TM gives Cl1 Na1 O6 Ra2 in Fm-3m (remark: doubtful) an orientationally averaged effective hole mass (harmonic average) of 2.861 mₑ. DFT-HSE06 predicts that Ag5 Ba2 Bi1 S1 Se5 in Cm (remark: doubtful: it includes the strain energy of another functional's geometry) has a mixing energy relative to Ba2Ag5BiS6 and Ba2Ag5BiSe6 in the C2/m structure of 2.046 meV/atom.